Calculated properties

La2ZnSb4 (P-4m2); r²SCAN+rVV10; cell volume per atom 28.4 Å3/atom